a single Au adatom on Cu(111) under 1.5% of biaxial compression | r2SCAN+rVV10 | adatom–Cu bond length (shortest) at the most stable site: 2.50 Å | height h at the preferred adsorption site, above the top atom of the clean surface: 2.01 Å | Bader charge in the ground-state adsorption site: -0.30 e | magnitude of the Hirshfeld atomic spin population N↑ − N↓ of the adatom at the minimum-energy site: 0.00 μ_B | hcp versus fcc hollow energy difference, hcp minus fcc: 0.014 eV